an O vacancy occupied by two H atoms in amorphous InGaZnO4 with a cooling rate of 270 K ps⁻¹ (averaged over sites) was studied in HISS + transition-state theory with r²SCAN prefactors (remark: a learned potential made the glass; not checked against measurements), where its lg(k/s⁻¹) for the lowest-barrier H jump from metal to metal at 100 °C in charge state 0 equals -0.3, its lg(k/s⁻¹) for the lowest-barrier H jump from metal to metal at 250 °C in charge state 0 equals 3.5 and its lg(k/s⁻¹) for the lowest-barrier H jump from metal to metal at 400 °C in charge state 0 equals 5.6.